With r2SCAN+rVV10, we obtain for the reaction O-H* + Hf(OiPr)4 → O-Hf(OiPr)3* + iPrOH (Hf(OiPr)4 = tetraisopropoxohafnium) on O-covered TiN(111) (1 ML O in the sites the next N layer would occupy), 1/3 of the O carrying H (1.62 nm² cell) a length of the new Hf-O bond in the product of 1.99 Å. Calculations on H2 adsorbed on β-Si3N4(0001) with 6.0 OH and 6.0 NH per nm², carrying the product of O-H* + Ru(dmpd)2 → O-Ru(dmpd)* + Hdmpd (1.50 nm² cell) with rev-vdW-DF2//r2SCAN+rVV10 (remark: not checked against measurements; the precursor's own reaction is doubtful; the slab has a lower form) yield a molecular adsorption energy (negative if bound) of -0.20 eV.